DFT results

## rhombohedral RhLiNa2Cl6 [R3], neutral vacancy on the sodium sublattice (site 1 of 2), 30-atom supercell, elemental reference states
optB88-vdW results
remark: doubtful: it includes the strain energy of another functional's geometry
ΔEf: 4.21 eV